Computed values

surface reaction CH3CHCHC_ads → CH2CHCHC_ads + H_ads on single-crystal Ru(10-11) | RPBE//rev-vdW-DF2 (remark: not checked against measurements) | reaction energy with each species adsorbed separately -0.23 eV